Calculated properties

GGA-PBEsol predicts that V migration by the interstitial mechanism in wurtzite AlN (space group P63mc) (path: the lowest for long-range travel within one plane, charge +2) (remark: depends on the cell's size; a rival form or path lies close; the supercell may bias an open shell's anisotropy; not checked against measurements) has a lowest principal value of the migration dipole tensor, P_saddle − ⟨P_ground⟩ with the ground state averaged over its orientations (positive when it dilates the lattice) of -0.2 eV, a middle eigenvalue of ΔP = P_saddle − ⟨P_ground state⟩, with ⟨ ⟩ the average over orientations (positive for lattice expansion) of 1.3 eV and a largest eigenvalue of ΔPij = Pij(saddle) − ⟨Pij(ground state)⟩ averaged over orientations (positive for lattice expansion) of 16.8 eV.